Computed values

1. hexagonal HfTaN2 (P-6m2): PET-OMat-S (machine-learned potential) energy of formation -1.45 eV/atom
2. tetragonal RuIr2Si6 (I4/mmm): PET-OMat-S (machine-learned potential) energy of formation -0.43 eV/atom